Simulation summary

According to PBE+D3(BJ), a nanosheet of yttrium bismuth iodide (YBiI6) (space group R3, rhombohedral) (2L) has an average nearest-neighbor distance ⟨dNN⟩ of 3.033 Å, a vertical height h between the lowest and highest atoms of 10.45 Å and an average layer-to-layer distance of 6.898 Å. At the PET-OMAD-S (machine-learned potential) level, a nanosheet of tungsten molybdenum selenide (WMoSe4) (space group C2/m, monoclinic) (1-layer slab) (remark: doubtful: it includes the strain energy of another functional's geometry) shows an enthalpy of formation of -0.64 eV/atom.